DFT results

Task: estimate the HSE06 on r²SCAN+rVV10 geometries result for ZrO2 (Pca2₁) ((001) film at +3% biaxial strain, lowest unconstrained path found for polarization reversal in 32 formula units).
Answer: calculated band gap (at the transition state) 5.61 eV

Task: estimate the r²SCAN+rVV10 result for a (111)-oriented SrTiO3/BaTiO3 perovskite superlattice (2 and 2 cation planes in turn, stress-free, space group Cm) (remark: not checked against measurements).
Answer: calculated band gap 2.50 eV

Task: estimate the r²SCAN+rVV10 result for wurtzite GaN with Lu on 8.33% of the cation sites (stress-free, one quasi-random Ga44Lu4N48 cell) (remark: the same calculation in HSE06 missed its lab check).
Answer: calculated band gap (counting any defect levels) 2.41 eV

Q: What does HSE06 on r²SCAN+rVV10 geometries give for vacancy-compensated Mg-doped zinc-blende Al0.67Sc0.33N (18.8% of cation sites substituted, 6.25% of N sites vacant) (stress-free, one quasi-random Al23Sc16Mg9N45 cell) (remark: this method missed its lab check)?
A: The calculated band gap (counting any defect levels) is 2.12 eV.

Task: estimate the r²SCAN+rVV10 result for polar orthorhombic ZrO2 (space group 29) with cation-site Sc at 6.25% and compensating O vacancies on 1.56% of the O sublattice (clamped to the polar phase's (111) plane at -1% biaxial strain, in its own lowest orientation, one quasi-random Zr30Sc2O63 cell) (remark: not checked against measurements).
Answer: calculated band gap (counting any defect levels) 3.78 eV

Task: estimate the HSE06 on r²SCAN+rVV10 geometries result for vacancy-compensated 12.5 cation% Y-doped HfO2 in the polar Pca21 structure (3.12% of O sites vacant, layer-by-layer dopant filling of adjoining cation planes stacked along a) (stress-free, Hf28Y4O62 cell, lowest unconstrained path found for polarization reversal in 32 formula units).
Answer: calculated band gap (at the transition state) 5.65 eV

Q: What does DFT (LDA) give for P21/c HfO2 with 6.25% of the cations replaced by Gd, charge-balanced by O vacancies at 1.56% site concentration (clamped to the polar phase's (111) plane at +3% biaxial strain, in its own lowest orientation, one quasi-random Hf30Gd2O63 cell) (remark: not checked against measurements; 4f levels left out)?
A: The calculated band gap (counting any defect levels) is 3.76 eV.

Q: What does DFT-r2SCAN give for m-Hf0.5Zr0.5O2 (space group P21/c) with substitutional Al at 12.5% and Ce at 6.25% of cation sites plus charge-compensating vacancies at 3.12% of O sites (stress-free, one quasi-random Hf13Zr13Al4Ce2O62 cell) (remark: not checked against measurements)?
A: The calculated band gap (counting any defect levels) is 2.04 eV.

Task: estimate the DFT-r2SCAN result for the tetragonal (P42/nmc) phase of ZrO2 doped with Zn on 3.12% of cation sites, with 1.56% of the O sites vacant for charge compensation (clamped to the polar phase's (111) plane at -2% biaxial strain, in its own lowest orientation, one quasi-random Zr31ZnO63 cell) (remark: not checked against measurements).
Answer: calculated band gap (counting any defect levels) 4.41 eV

Q: What does DFT-HSE06 give for magnesium- and hafnium-codoped wurtzite GaN, with 8.33% and 8.33% of cation sites occupied, respectively (stress-free, one quasi-random Ga40Mg4Hf4N48 cell) (remark: this method missed its lab check)?
A: The calculated band gap (counting any defect levels) is 3.09 eV.

Q: What does DFT-PBEsol give for rutile TiO2 with 1 Ti replaced by Si in a supercell of 8 formula units ((110) film at +2% biaxial strain, space group P1) (remark: not checked against measurements; for one orientation of the dopants)?
A: The calculated band gap is 1.87 eV.

Q: What does HSE06 on r²SCAN+rVV10 geometries give for the tetragonal (P42/nmc) phase of HfO2 doped with Al on 6.25% of cation sites, with 1.56% of the O sites vacant for charge compensation (clamped to the polar phase's (111) plane at +2% biaxial strain, in its own lowest orientation, one quasi-random Hf30Al2O63 cell) (remark: not checked against measurements; the tetragonal cell is distorted, and is tetragonal only on average)?
A: The calculated band gap (counting any defect levels) is 5.90 eV.